Computed values

YCoHfN3 (C2/m) by r2SCANh => site magnetic moment (max.) 0.83 Bohr magnetons, volume magnetization μ0M 0.00 T
MoMn2B4 (Immm) by r²SCAN => atomic volume 8.5 Å³ per atom
Ti4Mo2Fe7 (11-26) surface (R-3m) by r²SCAN => work function φ 4.05 eV
Fe2CuGe (P63/mcm) by r²SCAN => site magnetic moment (max.) 2.71 Bohr magnetons, volume magnetization μ0M 1.23 T, magnitude of the spin polarisation P at the Fermi energy 28 %, ferromagnetic stabilization energy relative to the lowest competing magnetic order 28 meV per magnetic atom
Ru2MnAl (Fm-3m) by r²SCAN => G-modulus 141 GPa, modulus of elasticity 349 GPa
MgGeO3 (C2/m) by r²SCAN => ΔHf -2.24 eV/atom; vs observed: MgGeO3 (phase not stated): formation enthalpy -1208.3 kJ/mol (298 K)
SnCF8 (Pc) by r²SCAN => mass per unit volume 3.17 g/cm^3, formation energy ΔEcp relative to the most competing phases 28 meV/atom, cohesive energy Ec 4.08 eV/atom
TiGeMoO6 (P-1) by HSE => computed band gap 1.26 eV
Mn2CoAlC (P4/mmm) by r²SCAN => computed band gap 0.00 eV
Rb3Ag4F12 (110) surface (Im-3m) by r²SCAN => surface energy σ 0.42 J m-2
SrSc2IrO6 (Pc) by r²SCAN => mass per unit volume 6.44 g/cm^3, formation energy ΔEcp relative to the most competing phases 82 meV/atom, cohesive energy Ec 6.19 eV/atom, density of states at the Fermi energy 0.18 per eV per atom
Fe2AlSn (P6mm) by r²SCAN => ΔHf -0.04 eV/atom